crystal  functional  chemical potential Δμ at clearing [eV]  mean value of the surface stress [N/m]  distance in Δμ to the closest phase boundary [eV]  ΔE (segregation) [eV]
(001) surface of Ga-containing Si at −1% strain and a relative As chemical potential of 0 eV  Ours   (r2SCAN)  -0.987  1.87  0.99  -0.411